Simulation summary

We ran LC-ωPBE-D3(BJ)/SMD//B3LYP-D4 with no outer waters on the aqueous conversion of [Y(C2HO4)(H2O)6]²⁺ (square antiprismatic, singlet, ligand bound by 2 carboxyl O, protonated at carboxyl O) to [Y(C2HO4)(H2O)8]²⁺ (capped square antiprismatic, singlet, ligand bound by 1 carboxyl O, protonated at carboxyl O) (balanced by liquid water; ligand, in any protonation state: oxalate) (remark: not checked against measurements) and found that its standard Gibbs energy change at 25 °C is 35.2 kJ/mol. We ran PBE0-D3(BJ)/SMD//B3LYP-D4 with no outer waters on the aqueous conversion of [Ru(C6H5O7)(H2O)3]⁻ (octahedral, singlet, ligand bound by 1 alcohol OH and 2 carboxyl O, protonated at coordinated alcohol O) to [Ru(C6H5O7)(H2O)4]⁻ (octahedral, singlet, ligand bound by 1 alcohol OH and 1 carboxyl O, protonated at coordinated alcohol O) (balanced by liquid water; ligand, in any protonation state: citrate) (remark: not checked against measurements) and found that its standard Gibbs energy change at 25 °C is 31.6 kJ/mol. When the aqueous conversion of [Zr(C4H5NO4)(OH)2(H2O)2] (pentagonal bipyramidal, singlet, ligand bound by 1 amine N and 2 carboxyl O) to [Zr(C4H5NO4)(OH)2(H2O)] (octahedral, singlet, ligand bound by 1 amine N and 2 carboxyl O) (balanced by liquid water; ligand, in any protonation state: iminodiacetate) is calculated with r²SCAN-D4/SMD//B3LYP-D4 with no outer waters (remark: not checked against measurements), the standard Gibbs energy change at 25 °C is 9.5 kJ/mol. When the aqueous conversion of [Mn(C2H3O2)(OH)(H2O)4] (distorted octahedral, sextet, ligand bound by 1 carboxyl O) to [Mn(C2H3O2)(OH)(H2O)3] (octahedral, sextet, ligand bound by 2 carboxyl O) (balanced by liquid water; ligand, in any protonation state: acetate) is calculated with PBE0-D3(BJ)/SMD//B3LYP-D4 with no outer waters (remark: not checked against measurements), the standard Gibbs energy change at 25 °C is -11.7 kJ/mol. When the aqueous conversion of [Ge(C6H5O)(OH)3(H2O)] (trigonal bipyramidal, singlet, ligand bound by 1 phenolic O) to [Ge(C6H5O)(OH)3] (tetrahedral, singlet, ligand bound by 1 phenolic O) (balanced by liquid water; ligand, in any protonation state: phenolate) is calculated with r²SCAN-D4/SMD//B3LYP-D4 with no outer waters (remark: not checked against measurements), the standard Gibbs energy change at 25 °C is -13.9 kJ/mol. When the aqueous conversion of [Ce(C3H6NO2)(H2O)6]²⁺ (square antiprismatic, doublet, ligand bound by 2 carboxyl O) to [Ce(C3H6NO2)(H2O)7]²⁺ (tricapped trigonal prismatic, doublet, ligand bound by 2 carboxyl O) (balanced by liquid water; ligand, in any protonation state: β-alaninate) is calculated with ωB97M-V/SMD//B3LYP-D4 with 12 explicit outer waters and a learned potential's vibrations (remark: not checked against measurements; unsure by about 10 kJ/mol), the standard Gibbs energy change at 25 °C is 21.0 kJ/mol. When the aqueous conversion of [La(C6H5O2)(H2O)8]²⁺ (tricapped trigonal prismatic, singlet, ligand bound by 1 phenolic O, protonated at phenolic O) to [La(C6H5O2)(H2O)7]²⁺ (square antiprismatic, singlet, ligand bound by 1 phenolic O, protonated at phenolic O) (balanced by liquid water; ligand, in any protonation state: catecholate) is calculated with LC-ωPBE-D3(BJ)/SMD//B3LYP-D4 with no outer waters (remark: not checked against measurements), the standard Gibbs energy change at 25 °C is -10.3 kJ/mol. When the aqueous conversion of [Sc(C3H2O4)(OH)(H2O)4] (pentagonal bipyramidal, singlet, ligand bound by 2 carboxyl O) to [Sc(C3H2O4)(OH)(H2O)3] (octahedral, singlet, ligand bound by 2 carboxyl O) (balanced by liquid water; ligand, in any protonation state: malonate) is calculated with ωB97M-V/SMD//B3LYP-D4 with 12 explicit outer waters and a learned potential's vibrations (remark: not checked against measurements; unsure by about 10 kJ/mol), the standard Gibbs energy change at 25 °C is 1.0 kJ/mol. When the aqueous conversion of [Bi(C6H5O2)(H2O)6]²⁺ (distorted pentagonal bipyramidal, singlet, ligand bound by 1 phenolic O, protonated at phenolic O) to [Bi(C6H5O2)(H2O)5]²⁺ (pentagonal bipyramidal, singlet, ligand bound by 1 phenolic O and 1 phenolic OH, protonated at coordinated phenolic O) (balanced by liquid water; ligand, in any protonation state: catecholate) is calculated with PBE0-D3(BJ)/SMD//B3LYP-D4 with no outer waters (remark: not checked against measurements), the standard Gibbs energy change at 25 °C is -12.0 kJ/mol. We ran PBE0-D3(BJ)/SMD//B3LYP-D4 with no outer waters on the aqueous conversion of [Pt(C2H6NO)(H2O)2]⁺ (square planar, singlet, ligand bound by 1 alcohol O and 1 amine N) to [Pt(C2H7NO)(OH)(H2O)]⁺ (square planar, singlet, ligand bound by 1 alcohol OH and 1 amine N, protonated at coordinated alcohol O) (balanced by liquid water; ligand, in any protonation state: ethanolamine) (remark: not checked against measurements) and found that its standard Gibbs energy change at 25 °C is 3.9 kJ/mol. We ran LC-ωPBE-D3(BJ)/SMD//B3LYP-D4 with no outer waters on the aqueous conversion of [WO(C2HO4)(C2O4)2(H2O)]⁻ (pentagonal bipyramidal, singlet, ligand bound by 5 carboxyl O, protonated at carboxyl O) to [WO(C2HO4)(C2O4)2]⁻ (pentagonal bipyramidal, singlet, ligand bound by 6 carboxyl O, protonated at carboxyl O) (balanced by liquid water; ligand, in any protonation state: oxalate) (remark: not checked against measurements) and found that its standard Gibbs energy change at 25 °C is -5.3 kJ/mol. When the aqueous conversion of [Ti(C2O4)2(OH)(H2O)]⁻ (distorted octahedral, singlet, ligand bound by 4 carboxyl O) to [Ti(C2HO4)(C2O4)(OH)2]⁻ (octahedral, singlet, ligand bound by 4 carboxyl O, protonated at carboxyl O) (balanced by liquid water; ligand, in any protonation state: oxalate) is calculated with PBE0-D3(BJ)/SMD//B3LYP-D4 with no outer waters (remark: not checked against measurements), the standard Gibbs energy change at 25 °C is 15.8 kJ/mol. When the aqueous conversion of [Ce(C6H12NO4)(H2O)4]²⁺ (distorted dodecahedral, doublet, ligand bound by 2 alcohol OH, 1 amine N and 1 carboxyl O, protonated at coordinated alcohol O ×2) to [Ce(C6H12NO4)(H2O)5]²⁺ (capped square antiprismatic, doublet, ligand bound by 2 alcohol OH, 1 amine N and 1 carboxyl O, protonated at coordinated alcohol O ×2) (balanced by liquid water; ligand, in any protonation state: bicinate) is calculated with LC-ωPBE-D3(BJ)/SMD//B3LYP-D4 with no outer waters (remark: not checked against measurements), the standard Gibbs energy change at 25 °C is 5.5 kJ/mol. We ran r²SCAN-D4/SMD//B3LYP-D4 with no outer waters on the aqueous conversion of [Sc(C6H4O2)(OH)(H2O)3] (distorted octahedral, singlet, ligand bound by 2 phenolic O) to [Sc(C6H4O2)(OH)(H2O)4] (pentagonal bipyramidal, singlet, ligand bound by 2 phenolic O) (balanced by liquid water; ligand, in any protonation state: catecholate) (remark: not checked against measurements) and found that its standard Gibbs energy change at 25 °C is 10.9 kJ/mol. When the aqueous conversion of [Zn(C3H4N2)3(H2O)3]²⁺ (octahedral, singlet, ligand bound by 3 ring N, protonated at ring N ×3) to [Zn(C3H4N2)3(H2O)2]²⁺ (trigonal bipyramidal, singlet, ligand bound by 3 ring N, protonated at ring N ×3) (balanced by liquid water; ligand, in any protonation state: imidazole) is calculated with ωB97M-V/SMD//B3LYP-D4 with no outer waters (remark: not checked against measurements), the standard Gibbs energy change at 25 °C is -10.8 kJ/mol. When the aqueous conversion of [Fe(C3H4N2)3(H2O)3]³⁺ (octahedral, sextet, ligand bound by 3 ring N, protonated at ring N ×3) to [Fe(C3H4N2)3(H2O)3]³⁺ (octahedral, doublet, ligand bound by 3 ring N, protonated at ring N ×3) (ligand, in any protonation state: imidazole) is calculated with ωB97M-V/SMD//B3LYP-D4 with 12 explicit outer waters and a learned potential's vibrations (remark: not checked against measurements; unsure by about 10 kJ/mol), the standard Gibbs energy change at 25 °C is 22.0 kJ/mol. We ran ωB97M-V/SMD//B3LYP-D4 with no outer waters on the aqueous conversion of [Ti(C3H2O4)(H2O)4]⁺ (octahedral, doublet, ligand bound by 2 carboxyl O) to [Ti(C3H3O4)(OH)(H2O)3]⁺ (octahedral, doublet, ligand bound by 2 carboxyl O, protonated at carboxyl O) (balanced by liquid water; ligand, in any protonation state: malonate) (remark: not checked against measurements) and found that its standard Gibbs energy change at 25 °C is 12.4 kJ/mol. When the aqueous conversion of [Cu(C6H5N3)2(H2O)4]²⁺ (octahedral, doublet, ligand bound by 2 ring N, protonated at ring N ×2) to [Cu(C6H5N3)2(H2O)3]²⁺ (square pyramidal, doublet, ligand bound by 2 ring N, protonated at ring N ×2) (balanced by liquid water; ligand, in any protonation state: benzotriazole) is calculated with ωB97M-V/SMD//B3LYP-D4 with no outer waters (remark: not checked against measurements), the standard Gibbs energy change at 25 °C is 2.4 kJ/mol. When the aqueous conversion of [VF3(OH)(H2O)2]⁻ (distorted octahedral, triplet) to [VF3(OH)]⁻ (tetrahedral, triplet) (mass-balanced with liquid-phase water) is calculated with LC-ωPBE-D3(BJ)/SMD//B3LYP-D4 with no outer waters (remark: not checked against measurements), the standard Gibbs energy change at 25 °C is 2.0 kJ/mol. We ran r²SCAN-D4/SMD//B3LYP-D4 with no outer waters on the aqueous conversion of [Mg(C6H6O7)(H2O)3] (octahedral, singlet, ligand bound by 1 alcohol OH and 2 carboxyl O, protonated at carboxyl O and coordinated alcohol O) to [Mg(C6H6O7)(H2O)4] (octahedral, singlet, ligand bound by 1 alcohol OH and 1 carboxyl O, protonated at carboxyl O and coordinated alcohol O) (balanced by liquid water; ligand, in any protonation state: citrate) (remark: not checked against measurements) and found that its standard Gibbs energy change at 25 °C is 27.4 kJ/mol. When the aqueous conversion of [Mn(NH3)6]³⁺ (octahedral, quintet) to [Mn(NH3)6]³⁺ (octahedral, triplet) is calculated with ωB97M-V/SMD//B3LYP-D4 with 12 explicit outer waters and a learned potential's vibrations (remark: not checked against measurements; unsure by about 10 kJ/mol), the standard Gibbs energy change at 25 °C is 20.0 kJ/mol. We ran r²SCAN-D4/SMD//B3LYP-D4 with no outer waters on the aqueous conversion of [Zr(C6H5O7)(OH)2(H2O)2]⁻ (capped octahedral, singlet, ligand bound by 1 alcohol O and 2 carboxyl O, protonated at carboxyl O) to [Zr(C6H5O7)(OH)2(H2O)]⁻ (octahedral, singlet, ligand bound by 1 alcohol OH and 2 carboxyl O, protonated at coordinated alcohol O) (balanced by liquid water; ligand, in any protonation state: citrate) (remark: not checked against measurements) and found that its standard Gibbs energy change at 25 °C is -5.1 kJ/mol. When the aqueous conversion of [Ca(C2H4NO2)(OH)(H2O)5] (capped trigonal prismatic, singlet, ligand bound by 1 carboxyl O) to [Ca(C2H4NO2)(OH)(H2O)4] (capped trigonal prismatic, singlet, ligand bound by 1 amine N and 1 carboxyl O) (balanced by liquid water; ligand, in any protonation state: glycinate) is calculated with ωB97M-V/SMD//B3LYP-D4 with no outer waters (remark: not checked against measurements), the standard Gibbs energy change at 25 °C is -4.6 kJ/mol. When the aqueous conversion of [WF2(OH)4]²⁻ (octahedral, triplet) to [WO2F2]²⁻ (square planar, singlet) (mass-balanced with liquid-phase water) is calculated with LC-ωPBE-D3(BJ)/SMD//B3LYP-D4 with no outer waters (remark: not checked against measurements), the standard Gibbs energy change at 25 °C is 50.4 kJ/mol.